Q: What does transition-state theory on r2SCAN+rVV10 with PBEsol's prefactor give for Nb adatom at a close-packed V(110) step (remark: this method missed its lab check on barriers)?
A: The rate per path of hopping along the step's foot (25 °C) is 6.9e+06 s⁻¹, the rate per path of hopping along the step's foot (100 °C) is 8.9e+07 s⁻¹, the rate per path of hopping along the step's foot (250 °C) is 1.6e+09 s⁻¹ and the rate per path of hopping along the step's foot (400 °C) is 8.2e+09 s⁻¹.